{"compound": "As15Te2S16Br15", "space_group": "P1", "system": "no spin", "method": "HSE06+D3", "calculated E_gap [eV]": 1.27}
{"compound": "PdPtAs4", "space_group": "P21/c", "method": "r2SCAN+rVV10", "enthalpy of formation [eV/atom]": -0.48}
{"compound": "monoclinic RbVN2", "space_group": "C2/c", "method": "r2SCAN+rVV10", "enthalpy of formation [eV/atom]": -0.96}
{"compound": "monoclinic Cu12Hg5BeIn12S30", "space_group": "Cm", "method": "r2SCANh", "calculated density [g/cc]": 5.26, "E_compound − E_competing phases [meV atom⁻¹]": 20}